| Crystal | Space group | Case | Functional | Remark | Result |
|---|---|---|---|---|---|
| short-circuited thin-film capacitor of (001)-oriented P4mm BaTiO₃ contacted by the RuO₂ planes of two SrRuO₃(001) electrodes | - | abrupt interfaces, cubic-phase perovskite SrRuO₃ strained to match a single-domain, BaO-terminated film of 25 cation planes | RPBE on r²SCAN+rVV10 geometries | the same calculation in HSE06 missed its lab check; sensitive to spin; a band edge is near the Fermi level in r2SCAN+rVV10, so carriers may spill into the film | electron Schottky barrier height with polarization pointing away from the interface 0.91 eV; electron barrier Φe at the interface with positive bound polarization charge 0.07 eV; hole SBH at the interface on the tail side of the polarization vector 0.98 eV; hole Schottky barrier height with polarization pointing toward the interface 1.82 eV |
| gas-phase reaction B(OEt)3 → BH(OEt)2 + MeCHO | - | - | r²SCAN-D4//PBE0-D3(BJ) | not checked against measurements | enthalpy of activation at 298 K (one step) 270.0 kJ mol⁻¹ |
| atomic O adsorbed on bare Ge(111), with adatoms and rest atoms (2×2) | - | surface coverage 0.60 /nm² | r²SCAN+rVV10 | - | surface deformation energy 0.27 eV; interaction energy of the strained adsorbate and surface in the distortion/interaction analysis -5.74 eV; non-local dispersion part of the adsorption energy -0.06 eV; change in vibrational zero-point energy (ZPE) due to adsorption 0.08 eV; highest harmonic wavenumber of the adsorbate 620 cm^-1 |
| the reaction HCl* → Cl* + H* on Ir(111) precovered with 5.8 O per nm² | - | 1.03 nm² cell | RPBE//rev-vdW-DF2 | any barrier to entering the layer is left out | ETS relative to the gas-phase reactant 0.29 eV |
| N in an interstitial site of the Σ3 (112)[11̄0] symmetrical tilt boundary in CsCl-structured RhAl | - | one impurity atom per 0.87 nm² | PBEsol | not checked against measurements | Rice-Wang ΔW_sep per solute, most favorable free-surface site on either side of the fracture (< 0 embrittling) -0.56 eV |
| amorphous InGaZnO₄ with 6.9 OH/nm² | - | reaction O-H* + O-AlEt2* → (O)2AlEt* + C2H6 (later ligand exchange; following O-H* + AlEt3 → O-AlEt2* + C2H6; the grafted Al is bonded to one O and one OH of the surface), surface supercell of 1.16 nm² | rev-vdW-DF2//r²SCAN+rVV10 | not checked against measurements; one patch of a glass that a learned potential made | ΔE_rxn (separated products, best site found) -0.65 eV |
| amorphous indium gallium zinc oxide with an atomic ratio of In:Ga:Zn = 3:1:2 | - | O atom (bonded to 2 In and 1 Ga; 3.32 Å from the defect) at interstitial H (charge +1; as a hydroxyl; nearest metals Zn at 2.4 Å, In at 2.5 Å, Ga at 2.6 Å, Ga at 2.9 Å and In at 2.9 Å) | HSE06 on r²SCAN geometries | such values missed their lab check; a learned potential made the glass; includes a lasting rearrangement of the glass | oxygen-17 quadrupolar coupling C_Q 5.06 MHz |
| hydroxylated monoclinic HfO2(001), with 7.6 bridging OH per nm² | - | reaction O-H* + TaCl5 → O-TaCl4* + HCl (first ligand exchange), 1.06 nm² cell | r²SCAN+rVV10 | - | d(H–Cl) at the TS (bond formed) 1.48 angstrom; d(Ta–O) at the TS (bond formed) 2.00 angstrom; transition-state interatomic distance of the O–H bond broken in the reaction 1.27 angstrom; transition-state interatomic distance of the Ta–Cl bond broken in the reaction 2.92 angstrom; lower bound on the imaginary vibrational wavenumber of the transition state 572 cm^-1 |
| Si(100)-(2×1) with 0.5 ML OH and 0.5 ML H, one of each per dimer, every OH on the same side of the dimer row | - | reaction O-H* + O-Hf(NEtMe)3* → (O)2Hf(NEtMe)2* + HNEtMe (later ligand exchange; following O-H* + Hf(NEtMe)4 → O-Hf(NEtMe)3* + HNEtMe; the grafted Hf is bonded to one O of the surface), surface supercell of 1.18 nm² | r²SCAN+rVV10 | not checked against measurements | ΔE_rxn (separated products, best site found) -0.13 eV |
| clean (0001) facet of Ru | - | reaction [C8H10N]* + Hf(NMe2)4 → NMe2* + [C8H10N]Hf(NMe2)3* (Hf(NMe2)4 = tetrakis(dimethylamido)hafnium) at a full inhibitor layer of N,N-dimethylaniline (bound by PhNMe2 → C8H10N* + ½ H2; 1.9 per nm²), supercell area of 1.57 nm² | r²SCAN+rVV10 | not checked against measurements; a structure isn't fully relaxed; from a constrained structure, not a true saddle | TS energy relative to separated reactants 3.09 eV; activation energy from the adsorbed state 4.02 eV |
| zinc-blende Ge₀.₅Si₀.₅ | - | cadmium dopant on a silicon site (Cd_Si), best-case growth conditions for incorporation, μ_Cd = 0 eV and μ_Si = 0 eV with the elemental standard states as zero | r²SCAN with HSE06 band edges | not checked against measurements | ΔEf(q = -1) with the Fermi energy at the VBM 2.40 eV; ΔEf(q = -2) with the Fermi energy at the VBM 3.21 eV; energy of defect formation with the Fermi level at the gap centre 1.86 eV |
| gas-phase reaction Al(NH2)(NMe2)2 → Al(NMe2)2 + NH2 | - | - | CCSD(T)//PBE0-D3(BJ) | not checked against measurements | bond strength as the dissociation enthalpy at T = 298 K 445.1 kJ mol⁻¹ |
| reaction SiCH2CHCH2* → CH2CHCH2* + Si* on Si-terminated IrSi(011) (axes b < a < c) | - | - | RPBE//rev-vdW-DF2 | only an estimate, as no saddle converged | transition-state energy relative to the adsorbed reactant 0.38 eV |
| palladium monosilicide | Pnma, #62 | silicon interstitial (Siᵢ) | r²SCAN + transition-state theory with r²SCAN vibrations | this method missed its lab check on diffusion in compounds; its lowest form is Si on Pd's site plus Pd interstitial | log₁₀ of the defect's own diffusivity parallel to c (cm²/s, not multiplied by defect concentration) at 300 °C -8.4 |
| bare W(110) | - | HfCl4 adsorbed on a full inhibitor layer of p-toluidine (bound by toluidine → C7H8N* + ½ H2; 2.0 per nm²), less one molecule per cell,, 1.48 nm² cell | transition-state theory on r²SCAN+rVV10 | not checked against measurements; with estimated vibrations | activation energy of non-dissociative desorption at 250 °C (Arrhenius) 3.57 eV; base-10 logarithm of the Arrhenius A factor for non-dissociative desorption in s⁻¹ at 250 °C 18.3; decadic logarithm of the molecular desorption rate constant in s⁻¹ at 150 °C -24.3; decadic logarithm of the molecular desorption rate constant in s⁻¹ at 250 °C -16.1; decadic logarithm of the molecular desorption rate constant in s⁻¹ at 350 °C -10.6 |
| *CH₃Cl → *CH₃ + *Cl over Mo(111) | - | - | rev-vdW-DF2 | - | transition-state C–Cl bond length for the bond being broken 2.04 angstrom; ν_imag of the transition state (magnitude, slab frozen) 267 cm^-1; Bader charge on the adsorbate in the transition state (net) -0.31 e; ΔZPE‡ (forward) -0.08 eV |
| the gas-phase ion-pair formation e⁻ + CHI2 → CHI⁺ + I⁻ + e⁻ | - | - | r²SCAN-D4//ωB97X-D3(BJ) | not checked against measurements | thermochemical threshold at 0 K 8.14 eV |
| gas-phase reaction WO2I2 → WO2I + I | - | - | ωB97M-V//PBE0-D3(BJ) | - | bond strength as the dissociation enthalpy at T = 298 K 289.0 kJ mol⁻¹; free energy change ΔG for the reaction at 298 K, 1 bar 245 kJ mol⁻¹; free energy change ΔG for the reaction at 500 K, 1 bar 215 kJ mol⁻¹; free energy change ΔG for the reaction at 700 K, 1 bar 185 kJ mol⁻¹ |
| TS(TiI₄ + SiHCl₃ → Ti(SiCl₃)I₃ + HI, gas-phase silylation) | - | via the spin-singlet route | ωB97X-D3(BJ) | - | modulus of the imaginary frequency ω‡ 766 cm^-1; sum of Hirshfeld charges on the atoms of the first reactant 0.16 e |
| gaseous Hf(tBu)Cl3 | - | name: (tert-butyl)trichlorohafnium | ωB97X-D3(BJ) | - | Hf Hirshfeld charge 0.65 e; tBu group charge (Hirshfeld) -0.08 e; Hirshfeld charge q(Cl) per atom -0.19 e |
| amorphous Al₂O₃ with 7.2 OH/nm² | - | MoCl5 adsorbed on a full inhibitor layer of iodoethane (bound by EtI + H* → C2H5* + HI; 4.5 per nm²), less one molecule per cell,, 1.11 nm² slab cell, gas phase at 10 Pa | transition-state theory on HSE06-D3(BJ)//r²SCAN+rVV10 | not checked against measurements; a better pose may have been missed; one patch of a glass that a learned potential made; the slab has a lower form; with estimated vibrations | log₁₀ of the equilibrium fractional surface coverage of the undissociated molecule at 400 °C, reactions excluded -7.3 |
| CuAl | C2/m, #12 | off-center Cl on the Al site, the 4i Al position whose shortest interatomic distance is 2.50 Å, to Cu, lattice parameter β = 125° | PBEsol + defect scattering theory | not checked against measurements | isotropic average of the dilute-limit defect resistivity per at.% 16.1 μΩ cm per at.% |
| aqueous cleavage of the Si-O bond of Si(CH3)2(CH2OC(O)(C(CH3)(=CH2)))-OCH2CH3 by acid hydrolysis with H3O⁺ | - | associative pathway, 3 additional explicit waters, etchant concentration 1 mol/L | LC-ωPBE-D3(BJ)/SMD//B3LYP-D4 | this method missed its lab check | G_rel of the reactant complex (RC) at 25 °C, with the infinitely separated reactants set to zero 19.9 kJ mol⁻¹; relative Gibbs energy of TS1 (Si-O bond forming and H transfer, 25 °C, separated reactants taken as zero) 69.2 kJ mol⁻¹; relative Gibbs energy of the intermediate adduct (25 °C, separated reactants taken as zero) 56.6 kJ mol⁻¹; Gibbs free energy ΔG at 25 °C of the second transition state, in which the Si–O bond breaks and H is transferred, referenced to infinitely separated reactants 69.2 kJ mol⁻¹; relative Gibbs energy of the post-reaction complex (25 °C, separated reactants as zero) 18.2 kJ mol⁻¹ |
| gaseous Zn(GeH3) | - | name: (germyl)zinc | ωB97M-V//ωB97X-D3(BJ) | not checked against measurements | adiabatic ionization potential 6.82 eV |
| gas-phase ion-pair production with cation rearrangement (e⁻ + GeCl₃(OSiH₃) → GeCl₃⁻ + SiH₃O⁺ + e⁻) | - | - | r²SCAN-D4//ωB97X-D3(BJ) | not checked against measurements | thermochemical threshold at 0 K 6.73 eV |
| Si-C bond-breaking step in wet etching of low-k SiCOH (modeled by the SiF₃-CH₃ cluster) by aqueous OH⁻ | - | associative pathway, 6 additional explicit waters, etchant concentration 1 mol/L | PBE0-D3(BJ)/SMD//B3LYP-D4 | this method missed its lab check | G_rel of the reactant complex (RC) at 25 °C, with the infinitely separated reactants set to zero 28.0 kJ mol⁻¹; relative Gibbs energy of TS1 (Si-O bond forming and H transfer, 25 °C, separated reactants taken as zero) 39.5 kJ mol⁻¹; relative Gibbs energy of the intermediate adduct (25 °C, separated reactants taken as zero) -38.7 kJ mol⁻¹; Gibbs energy of the second transition state relative to the separated reactants (Si-O forms, Si-C breaks and H transfer, 25 °C) 96.3 kJ/mol; relative Gibbs energy of the post-reaction complex (25 °C, separated reactants as zero) -133.2 kJ mol⁻¹ |
| the aqueous cleavage of the Ge-H bond of GeH(GeH3)2-H (a cluster model of germanium) by OH⁻ | - | 1 further explicit water, etchant at 1 mol/L, direct path with no adduct | PBE0-D3(BJ)/SMD//B3LYP-D4 | this method missed its lab check; the change with temperature is unreliable; with so few waters the separated reactants lie too high, so the etchant seems too reactive; ωB97M-V's barriers for Ge and SiGe are far above those from measured etch rates | base-10 logarithm of the per-bond Eyring rate in s⁻¹ at 80 °C and an etchant concentration of 1 mol L⁻¹ -3.2 |
| surface-bound RuO(OH) on aluminum-terminated RuAl(100) | - | - | r²SCAN+rVV10//rev-vdW-DF2 | the same calculation in rev-vdW-DF2 missed its lab check | E_form (ref. Ru(s), H₂O(g), H₂(g)) -0.60 eV |
| Cu grown pseudomorphically on Os(0001) | - | 2 atomic layers thick | r²SCAN+rVV10 | - | Φ 4.40 eV; d_min(first layer–Os_sub) 2.64 angstrom; atoms-in-molecules (AIM) charge per atom of the first layer 0.09 e; magnitude of the Hirshfeld spin moment per top-layer atom 0.00 Bohr magnetons; εd − EF (top layer) -2.37 eV |
| gallium arsenide | - | oxygen–copper complex (O_As–Cu_Ga), lowest formation energy configuration for each q | HSE06 | - | algebraically smallest eigenvalue of Pij, the elastic dipole tensor, in the -1 charge state with EF at the valence-band edge (positive if the crystal expands) -11.5 eV; intermediate principal component of the defect elastic dipole in charge state -1, Fermi energy at the valence-band maximum, positive for a defect that expands the host -11.5 eV; most positive principal value of the elastic dipole tensor for charge state -1, Fermi level pinned at the VBM (positive for an expansive defect) -4.0 eV |
| homogeneous gas reaction in which SiCl(CH₃)₃ and AlH₃ swap ligands to yield SiH(CH₃)₃ and AlH₂Cl | - | - | r²SCAN-D4//ωB97X-D3(BJ) | not checked against measurements | H(products) − H(reactants) at 298 K -50.9 kJ mol⁻¹ |
| slab model of the tetragonal ZrO₂ (112) surface (P42/nmc, free-standing, 8 cation layers) | - | orientation given for a 3.6 × 3.6 × 5.2 Å bulk cell, uncapped film at its equilibrium in-plane lattice constants, areas referred to the as-cut film | PBEsol on r²SCAN+rVV10 geometries | not checked against measurements | ΔE_bulk of the parent phase relative to the m-phase (P21/c) 78.7 meV per cation |